DFT results

r2SCAN run on CuBiHfS4 in Imma, tantalum incorporated on the hafnium sublattice, 1 in 4 finished: unit cell dimension a = 7.384 angstrom, b = 7.616 angstrom, unit-cell parameter c = 10.86 angstrom, average distance from the dopant site to its 6 nearest neighbors = 2.506 angstrom, volumetric strain based on volume per atom = -1.526 %
r2SCAN run on NbV4W5 in P4/mmm finished: unit cell dimension a = 3.102 angstrom, unit-cell parameter c = 15.48 angstrom, density = 13.55 g/cm^3, mean nearest-neighbour (NN) spacing = 2.672 angstrom, shortest interatomic contact = 2.659 angstrom
r2SCAN run on HfV8W3 in P3m1 finished: unit cell dimension a = 4.998 angstrom, unit-cell parameter c = 8.079 angstrom, density = 10.81 g/cm^3, mean nearest-neighbour (NN) spacing = 2.604 angstrom, average distance from W to its 16 nearest neighbors = 2.944 angstrom
r2SCAN run on ZrNiAl in P-62m, scandium incorporated on the zirconium sublattice, 1 in 9 finished: unit cell dimension a = 6.872 angstrom, unit-cell parameter c = 3.479 angstrom, average distance from the dopant site to its 11 nearest neighbors = 2.879 angstrom, volumetric strain based on volume per atom = -0.107 %
r2SCAN run on SrMgIn3 in I-4m2, Ag substituting for In (5-fold site), 1 in 15 finished: unit cell dimension a = 4.665 angstrom, unit-cell parameter c = 12.67 angstrom, average distance from the dopant site to its 5 nearest neighbors = 2.792 angstrom, volumetric strain based on volume per atom = -1.371 %
r2SCAN run on Cu7Zn2Ga2 in Imm2 finished: unit cell dimension a = 3.980 angstrom, b = 11.04 angstrom, unit-cell parameter c = 6.383 angstrom, density = 8.463 g/cm^3, mean nearest-neighbour (NN) spacing = 2.477 angstrom, shortest interatomic contact = 2.438 angstrom
HSE06 run on FeGe5N6O3 in P1, close pair finished: unit cell dimension a = 7.525 angstrom, b = 7.587 angstrom, unit-cell parameter c = 7.805 angstrom, shortest Fe–Fe distance = 3.140 angstrom
r2SCAN run on In4NPAs2 in P-42m finished: unit cell dimension a = 5.770 angstrom, unit-cell parameter c = 5.783 angstrom
r2SCAN run on Hg2Zn4S5Se in P3m1 finished: unit cell dimension a = 3.943 angstrom, unit-cell parameter c = 19.71 angstrom
r2SCAN run on inverse Heusler Fe2CoGe, beryllium incorporated on the cobalt sublattice, 1 in 8 finished: unit cell dimension a = 5.692 angstrom, average distance from the dopant site to its 8 nearest neighbors = 2.488 angstrom, volumetric strain based on volume per atom = 0.146 %
r2SCAN run on FeSi-type ruthenium monosilicide in P213, lutetium incorporated on the ruthenium sublattice, 1 in 16 finished: unit cell dimension a = 4.740 angstrom, average distance from the dopant site to its 13 nearest neighbors = 2.784 angstrom, volumetric strain based on volume per atom = 2.207 %
PBEsol run on NaDySe2 in R-3m finished: unit cell dimension a = 4.087 angstrom, unit-cell parameter c = 20.66 angstrom, density = 5.725 g/cm^3, mean nearest-neighbour (NN) spacing = 2.882 angstrom, shortest interatomic contact = 2.842 angstrom; vs measured: a = 4.124, c = 20.83 Å (α-NaFeO2 type, hexagonal axes)
PBEsol run on ordered Hf0.8Zr0.2Co in P4/mmm finished: unit cell dimension a = 3.119 angstrom, unit-cell parameter c = 15.64 angstrom, density = 12.00 g/cm^3, mean nearest-neighbour (NN) spacing = 2.694 angstrom, shortest interatomic contact = 2.681 angstrom
HSE06 run on Li5C9PO10 in Cm, middle pair finished: unit cell dimension a = 13.19 angstrom, b = 9.519 angstrom, unit-cell parameter c = 9.639 angstrom, shortest P–P distance = 2.681 angstrom
r2SCAN+D3(BJ) run on Bi3Te2S in P-3m1, selenium incorporated on the tellurium sublattice (3-fold site), 1 in 16 finished: unit cell dimension a = 4.314 angstrom, unit-cell parameter c = 23.80 angstrom, average distance from the dopant site to its 3 nearest neighbors = 2.888 angstrom, volumetric strain based on volume per atom = -0.554 %
r2SCAN run on SrCa2Zn2 in I4/mmm, Ni substituting for Zn, 10% Ni finished: unit cell dimension a = 4.926 angstrom, unit-cell parameter c = 12.81 angstrom, average distance from the impurity site to its closest neighbour = 2.405 angstrom, volumetric strain based on volume per atom = -1.883 %
r2SCAN run on Ba2PtCu in R3m, Rb substituting for Ba (site 1 of 2), 1 in 14 finished: unit cell dimension a = 4.490 angstrom, unit-cell parameter c = 25.51 angstrom, average distance from the dopant site to its 6 nearest neighbors = 3.515 angstrom, volumetric strain based on volume per atom = 0.478 %
r2SCAN run on Rb2PdCl4F2 in C2/m, potassium incorporated on the rubidium sublattice, 1 in 8 finished: unit cell dimension a = 11.75 angstrom, b = 6.796 angstrom, unit-cell parameter c = 6.921 angstrom, average distance from the impurity site to its closest neighbour = 2.769 angstrom, volumetric strain based on volume per atom = -0.939 %
r2SCAN run on ScZrRh6 in P4/mmm finished: unit cell dimension a = 5.532 angstrom, unit-cell parameter c = 3.916 angstrom
HSE06 run on gallium tantalate (GaTaO4) in Cmmm, fluorine incorporated on the oxygen sublattice (next to 1 Ga and 2 Ta), 1 in 16 finished: unit cell dimension a = 6.450 angstrom, b = 6.793 angstrom, unit-cell parameter c = 3.016 angstrom, average distance from the dopant site to its 3 nearest neighbors = 2.207 angstrom, volumetric strain based on volume per atom = 1.177 %
r2SCAN run on MgHgSe2 in P1, Sb substituting for Hg (site 1 of 2), 1 in 8 finished: unit cell dimension a = 4.062 angstrom, b = 6.706 angstrom, unit-cell parameter c = 8.135 angstrom, average distance from the dopant site to its 3 nearest neighbors = 2.617 angstrom, volumetric strain based on volume per atom = 1.463 %
HSE06 run on LiLa2FeO6 in R-3 (remark: not the ground state) finished: unit cell dimension a = 5.448 angstrom, unit-cell parameter c = 13.05 angstrom
r2SCAN run on hexagonal delafossite YCuO2, bromine incorporated on the oxygen sublattice, 1 in 16 finished: unit cell dimension a = 3.568 angstrom, unit-cell parameter c = 11.27 angstrom, average distance from the impurity site to its closest neighbour = 2.466 angstrom, volumetric strain based on volume per atom = 1.351 %
r2SCAN run on barium aluminum niobate (Ba2AlNbO6) in Fm-3m, molybdenum incorporated on the niobium sublattice, 1 in 4 finished: unit cell dimension a = 7.965 angstrom, average distance from the dopant site to its 6 nearest neighbors = 1.996 angstrom, volumetric strain based on volume per atom = -0.404 %
r2SCAN run on ordered Si0.5Ge0.25Sn0.25 in R-3m, antimony incorporated on the silicon sublattice (next to 3 Ge and 1 Sn), 1 in 16 finished: unit cell dimension a = 4.130 angstrom, unit-cell parameter c = 40.24 angstrom, average distance from the dopant site to its 4 nearest neighbors = 2.728 angstrom, volumetric strain based on volume per atom = 2.019 %
r2SCAN run on Hf2Ni9Sn in P4/mmm finished: unit cell dimension a = 3.695 angstrom, unit-cell parameter c = 11.04 angstrom
r2SCAN run on Pt2Te3 in R-3m, sulfur incorporated on the tellurium sublattice (site 1 of 3), 4.17% S finished: unit cell dimension a = 4.003 angstrom, unit-cell parameter c = 53.43 angstrom, average distance from the dopant site to its 3 nearest neighbors = 2.509 angstrom, volumetric strain based on volume per atom = -0.852 %
r2SCAN run on D019 Fe3Sn, indium incorporated on the iron sublattice, 1 in 18 finished: unit cell dimension a = 5.578 angstrom, unit-cell parameter c = 4.372 angstrom, average distance from the dopant site to its 12 nearest neighbors = 2.807 angstrom, volumetric strain based on volume per atom = 3.971 %
r2SCAN run on MgInAlTe4 in I-4, Cd substituting for In, 1 in 5 finished: unit cell dimension a = 6.212 angstrom, unit-cell parameter c = 12.36 angstrom, average distance from the dopant site to its 4 nearest neighbors = 2.838 angstrom, volumetric strain based on volume per atom = -0.673 %
r2SCAN run on V7Pd in I4/mmm finished: unit cell dimension a = 4.223 angstrom, unit-cell parameter c = 11.98 angstrom
r2SCAN run on Zr3GaN2 in P63/mmc, Pb substituting for Ga, 1 in 6 finished: unit cell dimension a = 3.239 angstrom, unit-cell parameter c = 19.68 angstrom, average distance from the dopant site to its 12 nearest neighbors = 3.126 angstrom, volumetric strain based on volume per atom = 1.229 %
r2SCAN run on WMo4Ni in P-1 finished: unit cell dimension a = 3.173 angstrom, b = 5.059 angstrom, unit-cell parameter c = 6.190 angstrom, density = 11.57 g/cm^3, mean nearest-neighbour (NN) spacing = 2.648 angstrom, average distance from Ni to its 14 nearest neighbors = 2.861 angstrom